{"compound": "Fe2Co3Pt3Ni4", "space_group": "P-1", "method": "HSE06", "remark": "doubtful: it includes the strain energy of another functional's geometry", "excess enthalpy over a mechanical mixture of P-1 FePt3Ni2 and P-1 FeCo3Ni2 [meV atom⁻¹]": -17.58}